| Crystal | Symmetry | Method | Remark | net magnetic moment μ [μB/atom] |
|---|---|---|---|---|
| tetragonal Ag4PbMg13In2Te20 | I-4, no. 82 | r²SCAN+rVV10 | - | 0.00 |
| tetragonal CsScS2 | I-42d, no. 122 | r²SCAN | - | 0.00 |
| monoclinic TiAg2Au | P2/m, no. 10 | r²SCAN | - | 0.00 |
| CoNi23Ga12Sb12 | C2/m | r²SCAN+rVV10 | the magnetic order is undecided | 0.01 |
| tetragonal Mg19GeSe6S14 | I4/m, no. 87 | r²SCAN+rVV10 | - | 0.00 |
| monoclinic Na7O2(PO4) | P21, no. 4 | r²SCAN | - | 0.00 |
| hexagonal LiYMgTe3 | P6322, no. 182 | r²SCAN+rVV10 | - | 0.00 |
| rhombohedral Ba4La3H17 | R-3, no. 148 | r²SCAN+rVV10 | - | 0.00 |
| rhombohedral RbSbO3 | R-3, no. 148 | r²SCAN+rVV10 | - | 0.00 |
| γ′-Cu3Al | - | r²SCAN | - | 0.00 |
| triclinic Ba5BeTa24O66 | P1, no. 1 | r²SCAN | - | 0.00 |
| tetragonal Na2Ca(O2)2 | I-42d, no. 122 | r²SCAN | - | 0.00 |
| tetragonal BaSrZnTeO6 | P42/nnm, no. 134 | r²SCAN+rVV10 | - | 0.00 |
| monoclinic Ca2W3O8 | Cm, no. 8 | r²SCAN+U | - | 0.00 |
| trigonal Pt2Ag | P-3m1, no. 164 | r²SCAN+D4 | - | 0.00 |
| YThBeAl2Si3 | P3m1 | r²SCAN | - | 0.00 |
| tetragonal Ta3Re2 | I4/mmm, no. 139 | r²SCAN | - | 0.00 |
| NbSiAs | P4/nmm | r²SCAN | - | 0.00 |
| cubic PdSiTe | P213, no. 198 | r²SCAN | - | 0.00 |
| trigonal LaBr2 | P-3m1, no. 164 | r²SCAN+D4 | - | 0.00 |
| orthorhombic KTa6Ni30Cu6Te6 | Cmmm, no. 65 | r²SCAN+rVV10 | - | 0.00 |
| GdB2 | P6/mmm | r²SCAN | - | 2.47 |
| trigonal PbSnSb2Te2 | P3m1, no. 156 | r²SCAN+rVV10 | - | 0.00 |
| Ba16Al7TiSnSb7S40 | Cm | HSEsol | - | 0.00 |